1. fluorinated wurtzite ZnO (10-10) surface with an F coverage of 11.9 nm⁻², ligand transfer F* + Htfac → tfac* + HF (tfac = trifluoroacetylacetonate), which hands tfac to a top Zn atom (originally bonded to 4 F and 1 O), 1.34 nm² cell: r2SCAN+rVV10 (remark: the surface is metastable, as it has a lower form) interatomic O-Zn distance in the activated complex (bond made by the reaction) 1.92 Å, interatomic H-F distance in the activated complex (bond made by the reaction) 1.28 Å, hydrogen-oxygen distance in the transition-state geometry, for the bond that breaks 1.08 Å, r‡(F-Zn), shorter of two cleaved bonds 1.94 Å, F-Zn distance at the transition state, a bond that the reaction breaks, longer of two 2.52 Å, lower bound on the imaginary frequency of the first-order saddle point 60 1/cm